α-phase Al₂O₃(0001) surface after hydroxylation, with an areal density of bridging OH of 15.3 nm⁻², reaction O-H* + Cu(dmap)2 → O-Cu(dmap)* + Hdmap (first ligand exchange; dmap = 1-dimethylamino-2-propoxo), 1.37 nm² slab cell | r2SCAN+rVV10 | Cu-O bond length of the newly formed bond in the product: 1.93 Å